Simulation summary

| Compound | Space group | System | Functional | Computed Eg [eV] |
|---|---|---|---|---|
| SnSb2O6 | C2/c | - | M06-SX | 0.63 |
| C10H4As2S2 | P21/c | - | DFT-LDA | 0.00 |
| C20H8Cl4N2 | P21/c, #14 | under 2 GPa | HSE06+D3(BJ) | 0.81 |
| Cu2 P2 U1 | P-3m1, #164 | (10-10)-plane biaxial strain: +2.25%, cell clamped out of plane | TM | 0.00 |
| Cd1 Mn1 Nb1 O6 Zn1 | P1, #1 | ferromagnetic (100) planes stacked antiferromagnetically | r2SCAN+rVV10 | 1.44 |
| Cu2 Hg1 Pb1 Se1 Te3 | Cm, #8 | - | HSEsol | 0.00 |
| La2Ti2O5Se2 | I4/mmm | - | B3PW91 | 1.65 |
| Al1 B2 N3 | Cm, #8 | under 1.5 GPa | rev-vdW-DF2 | 2.14 |
| wurtzite GeC | P63mc | - | MS2 | 2.60 |
| Cd6Zn | R-3 | - | PBEsol+SOC | 0.00 |
| Ca1 Cl4 Sn1 | C2/m, #12 | - | rev-vdW-DF2 | 2.93 |
| As1 Te2 | R-3m, #166 | keeping the AsSe2 lattice | HSE06+D3(BJ) | 0.00 |
| Pb3SnS2Se2 | Pmm2 | +0.5% uniaxial strain along [100] | HSEsol | 0.30 |
| LaLuAl2O6 | P-3m1 | at 15 GPa | DFT-LDA | 3.61 |
| Cl4 S2 Sc4 Se1 Te1 | Cm, #8 | - | HSE06+D3 | 1.73 |
| Pb7 S5 Se2 | R-3m, #166 | - | GGA-PBEsol | 0.18 |